First-principles data

PBE0-D3(BJ)//ωB97X-D3(BJ) gives the gas-phase dissociation CuCp(CNMe) → CuCp + CNMe (CNMe: methyl isocyanide) (remark: not checked against measurements) a D_0 of 2.27 eV.

DFT (PBEsol) predicts that wurtzite GaN with Be on 8.33% of the cation sites and Zr on 8.33% of the cation sites (stress-free, one quasi-random Ga40Be4Zr4N48 cell) (remark: not checked against measurements) has an electromechanical coupling factor kt² of 2.6 %.

HSE06 on r²SCAN geometries gives N-doped 3C-SiC (F-43m) with 3.7% of the C sites substituted (1.8×10²¹ cm⁻³) (periodic array of neutral dopants, at the undoped r2SCAN lattice, no spin-orbit coupling) (remark: this method missed its lab check) a calculated energy gap change of the dopant-free host with an equal number of excess electrons in a homogeneous neutralizing background of -0.076 eV, an electron optical mass in the jellium-doped pure host at equal carrier density of 0.363 m_e and an unscreened ωp of the jellium-compensated pristine host at equal electron concentration of 2.61 eV.

rev-vdW-DF2//r²SCAN+rVV10 predicts that the etch step (*Si)2(*SiCl)SiCl + H2O(g) → (*Si)2SiCl(OH) + *SiHCl (H2O breaking the Si-Si dimer bond) on Si(100)-(2×1), with one Cl on each dimer atom (1.18 nm² cell) (remark: not checked against measurements) has an energy change on adsorption of the intact reactant (negative if bound) of -0.12 eV and a product energy relative to the separated reactants of -0.17 eV.

PBEsol on r²SCAN+rVV10 geometries predicts that a free-standing cubic (P-43m) HfO2(111) slab with 5 cation layers (with 1 HF taken up on each face per 44 Å² cell) (remark: not checked against measurements; the film left that phase as it relaxed, and what it became depends on the search) has a surface excess energy per unit area relative to the parent crystal and gaseous HF at 0 K, averaged over both sides of 0.332 J/m2 and a ΔE vs. bulk m-phase (P21/c) and free HF at 0 K of 247.7 meV per cation.

r2SCAN meta-GGA predicts that an O atom (bonded to 2 Ga and 1 Zn; 3.51 Å from the defect) at interstitial H (charge +1; as a hydroxyl; nearest metals Ga at 2.4 Å, Zn at 2.5 Å, Ga at 2.9 Å, In at 3.0 Å and In at 3.0 Å) in amorphous multicomponent oxide with In, Ga and Zn cations in a mole ratio of 1:3:2 (remark: such values missed their lab check; a learned potential made the glass) has a ¹⁷O quadrupolar coupling constant C_Q of 5.40 MHz and a quadrupole asymmetry parameter η of 0.35.

B2GP-PLYP-D3(BJ)//ωB97X-D3(BJ) predicts that the gas-phase dissociative ionization e⁻ + HfCp(OH)2 → HfCp(OH)⁺ + OH + 2 e⁻ (remark: not checked against measurements) has a thermochemical onset at 0 K of 11.57 eV.

r²SCAN+rVV10 predicts that polar orthorhombic (Pca21) HfO2 with Nd on 12.5% of the cation sites and compensating vacancies on 3.12% of the O sites (stress-free, one quasi-random Hf28Nd4O62 cell, uniform polarization reversal with oxygen crossing the cation planes, through Pbcm) (remark: not checked against measurements; the polar phase is strongly distorted; includes an atom's hop to another site) has an activation barrier for ferroelectric switching of 186.8 meV per formula unit, an energy offset of the reversed-polarization state from the starting state, without dopant migration of 26.2 meV per formula unit and a spontaneous polarization Ps (half the switched charge along c) of 74.9 μC/cm2.

optB88-vdW//rev-vdW-DF2 gives on Mo(110), the step SiH3OC(CH3)(CHC(CH3)(O))(a) → acac(a) + SiH3(a) (acac: acetylacetonate) (remark: the same calculation in rev-vdW-DF2 missed its lab check; it probably has a faster way to split) a saddle-point energy with respect to the gaseous reactant of -3.96 eV.

HSE06 on r²SCAN geometries predicts that an O atom (bonded to 1 In, 1 Ga and 2 Zn; 3.82 Å from the defect) at an O vacancy (charge 0; the missing O was bonded to 2 In and 1 Zn; nearest metals Zn at 1.7 Å, In at 1.9 Å, In at 2.4 Å, Zn at 2.9 Å and Zn at 3.1 Å) in a-InGaZnO4 (cooling rate 270 K/ps) (remark: such values missed their lab check; a learned potential made the glass) has a ¹⁷O quadrupolar coupling constant C_Q of 3.30 MHz.

r²SCAN+rVV10//rev-vdW-DF2 predicts that the sublimation 1/2 Os2(C5HF6N2)2(CO)6(s) → OsC8F6HN2O3(g) (C5HF6N2 has SMILES FC(F)(F)c1cc(C(F)(F)F)[n-]n1) (molecular crystal, space group P-421m, 2 formula units per primitive cell) (remark: the same calculation in rev-vdW-DF2 missed its lab check on differences between like compounds) has a vibrationless sublimation energy Δ_subE at 0 K of 327.7 kJ/mol and a Δ_subH at 298 K of 318.8 kJ/mol.

optB88-vdW//rev-vdW-DF2 gives the dissociation of adsorbed Ti(CH3)2 into adsorbed Ti(CH2)(CH3) and H on the N/Ti-terminated TiN(100) surface (remark: this method puts whole depositions too far uphill) a reaction energy with each species adsorbed separately of 0.94 eV.